intermetallic ZrNi₂In₅ [I4/mmm], under biaxial strain of +1.5% in the (001) plane, other dimensions fixed | PET-MAD-S 1.6 (machine-learned potential) | total energy per atom referenced to zero strain: 4.933 meV atom⁻¹ | mean biaxial stress (tension positive): 2.755 GPa